Calculated properties

1. orthorhombic Ba2MnZrS5 (space group Cmc21): HSE06 theoretical band gap Eg 1.67 eV
2. trigonal TlS2O6F2 (space group P-3): HSE06 theoretical band gap Eg 1.36 eV
3. CaZnSi3O8 (space group P-1): HSE06 theoretical band gap Eg 6.08 eV
4. ScPSe3S (space group P-1): HSE06 theoretical band gap Eg 1.89 eV